First-principles data

compound	space group	theory	formation energy referenced to the P-3m1 phases of CsNaCd2Sb2 and CsNaMg2Sb2 [meV/atom]
monoclinic CsNaMgCdSb2	Cm	r²SCAN	3.198